First-principles data

| compound | symmetry | functional | result |
|---|---|---|---|
| NbHfGe | I4/mmm, #139 | r²SCAN | unscreened plasma energy of free electrons 4.50 eV; least unscreened plasma energy over polarisations 3.93 eV; lowest plasmon 19.58 eV; sunlight absorbed by an opaque piece 43 %; daylight through a 10 nm film 19 %; width of hyperbolic range 0.00 eV |
| TaTiGe2As2 | P4mm, #99 | r²SCAN | reflectance (450 nm) 51 %; reflectance (550 nm) 48 %; reflectance (633 nm) 48 %; reflectance (650 nm) 47 % |
| Rh3MnSc2 | P-3m1, #164 | r²SCAN | elastic constant (C11) 253 GPa; elastic constant (C12) 111 GPa; elastic constant (C13) 106 GPa; elastic constant (C33) 260 GPa; elastic constant (C44) 69.1 GPa; elastic constant (C14) 2.0 GPa |
| CaAu2Zn9 | I41/amd | r²SCAN | mean Bader charge (Ca) 1.42 e; mean Bader charge (Au) -1.07 e; mean Bader charge (Zn) 0.08 e |
| C4H12N2O8SeU | C2/m, #12 | r²SCAN+rVV10 shifted to the HSE06 gap | onset of direct absorption at 1 per μm 4.47 eV; computed onset above band gap 0.07 eV; onset of direct absorption at 10 per μm 4.84 eV; direct absorption at 589 nm 0.00 per μm; efficiency of an ideal solar cell 0.5 μm thick by direct absorption 0.0 % |
| Li3Ru2O6 | C2/m | HSE06 | computed least direct gap 1.53 eV |
| Pa2CaSr3N6 | C2/m, #12 | r²SCAN + spin-orbit coupling | valence spin splitting 0.00 meV; valence spin splitting coefficient α 0.00 eV Å; conduction spin splitting 0.00 meV; conduction spin splitting coefficient α 0.00 eV Å |
| PdCs2I2Cl2 | Cmmm, #65 | r²SCAN+rVV10 | distance to the next valence band 0.29 eV |